Hf2TiTe6 (P-3m1) was studied in HSE06+D3(BJ), where its D(E) averaged from about 0.4 eV below to about 0.4 eV above EF equals 0.232 states/eV per atom.
Within r²SCAN+rVV10, a nanosheet of Sn2SSe (Pmc2_1) (4 layers) is found to have a computed Eg (direct) of 1.247 eV.
A (100) slab of TiIrAl2 (I-4m2) (5.8 Å film) was studied in r2SCAN, where its surface energy σ equals 1.99 J/m2.
Ba3As2S8 (P-3m1) was studied in HSE06, where its computed bandgap equals 2.31 eV.
Neutral interstitial oxygen in NaBaGaF6 (P312) (27-atom cell, from the pure elements) was studied in r2SCAN, where its defect formation enthalpy ΔHf equals 2.36 eV.
Within PET-OMat-S (machine-learned potential), neutral sulfur on the carbon site in MgSc4C2S (P-6m2) (32-atom cell, from the pure elements) is found to have a defect formation enthalpy ΔHf of -2.15 eV.
Rb2TeSe2 (Cmc21) was studied in HSE06, where its ΔEf equals -0.91 eV per atom.
The (100) surface of BaRuZnP (P4/nmm) (7.9 Å film) was studied in HSE06, where its computed bandgap equals 0.00 eV.
Within AM05, a cadmium-on-gallium substitution (site 1 of 4) in Ga6P2As3Sb (Pmm2) (1 in 12) (remark: doubtful: it includes the strain energy of another functional's geometry) is found to have a substitutional energy of 0.98 eV.
Within HSE06, a (100) slab of Ge2Si3 (C2/c) (8.7 Å film, hydrogen-capped) is found to have an electron affinity χ of 3.16 eV.
Within r2SCAN, Ru7Ir5 (P3m1) is found to have a unit-cell edge length a of 2.717 angstrom and a cell length c of 25.90 angstrom.
Within HISS+SOC, a (100) slab of Al5P2As3 (C2) (8.8 Å film) is found to have an ionization energy of 5.46 eV.
A potassium-on-strontium substitution in SrLu2O4 (Fddd) (1 in 4) was studied in r2SCAN, where its net magnetic moment of the simulation cell (spin only) equals 1 μB and its largest atomic spin magnetic moment equals 0.129 μB.
Within vdW-DF-cx, the (001) surface of TiV3 (Cmcm) (10.5 Å film) (remark: doubtful: it includes the strain energy of another functional's geometry) is found to have a surface energy σ of 2.48 J/m2.
A neutral Sn-on-Ge antisite in GeSi2C2Sn (P1) (24-atom cell, from the pure elements) was studied in r2SCAN, where its defect formation enthalpy ΔHf equals 1.86 eV.
Within r2SCAN, a (101) slab of Zr4GeSi (P4/mcc) (8.3 Å film) is found to have a D(E) averaged from about 0.2 eV below to about 0.2 eV above EF of 0.751 states/eV per atom.